DFT-r2SCAN gives the 11 non-hydroxyl O atoms (those within 4 Å of the defect) at interstitial H (charge +1; as a hydroxyl; nearest metals Ga at 2.3 Å, Ga at 2.3 Å, Ga at 2.5 Å, Ga at 3.3 Å and Ga at 3.3 Å) in amorphous Ga-Zn-O with Ga:Zn = 5:1 (remark: not checked against measurements; a learned potential made the glass; without the cell's charged background, about 0.2 eV higher per unit of positive charge) an average O 1s XPS binding-energy shift (initial-state approximation, referenced to the same atoms without the defect) of 0.14 eV. DFT-r2SCAN predicts that the 14 O atoms (those within 4 Å of the defect) at an O vacancy (charge 0; the missing O was bonded to 1 In and 3 Ga; nearest metals Ga at 1.5 Å, Ga at 2.0 Å, Ga at 2.4 Å, In at 2.5 Å and Ga at 3.2 Å) in amorphous phase of In-Ga-Zn-O with 1:4:1 cation stoichiometry (remark: not checked against measurements; a learned potential made the glass) has an average O 1s XPS binding-energy shift (initial-state approximation, referenced to the same atoms without the defect) of 0.02 eV.